[GGA-PBEsol] In6GaAlP8 [R3m]: elastic stiffness constant C13 = 39.83 GPa, elastic stiffness constant C33 = 135.4 GPa, elastic stiffness constant C44 = 30.78 GPa, VRH Poisson's ratio = 0.287, Vickers hardness (empirical model) = 5.287 GPa, aggregate compressional wave velocity VP = 5.126 km/s
[GGA-PBEsol] MgZnSe2 [P3m1]: elastic stiffness constant C13 = 37.09 GPa, elastic stiffness constant C33 = 96.60 GPa, elastic stiffness constant C44 = 15.46 GPa, VRH Poisson's ratio = 0.344, aggregate compressional wave velocity VP = 4.364 km/s, polycrystalline transverse sound velocity = 2.128 km/s
[GGA-PBEsol] Hf3Ni [P4/mmm, #123]: elastic stiffness constant C13 = 102.3 GPa, elastic stiffness constant C33 = 172.5 GPa, elastic stiffness constant C44 = 69.63 GPa, orientationally averaged unscreened plasma frequency = 4.125 eV, bare in-plane plasma frequency ωp,ab = 4.175 eV, intraband plasma frequency ωp (E ∥ c) = 4.023 eV
[HSE] K2AlH5 [P4/mmm]: elastic stiffness constant C13 = 10.46 GPa, elastic stiffness constant C33 = 63.32 GPa, elastic stiffness constant C44 = 15.10 GPa, VRH Poisson's ratio = 0.211, aggregate compressional wave velocity VP = 5.284 km/s, polycrystalline transverse sound velocity = 3.199 km/s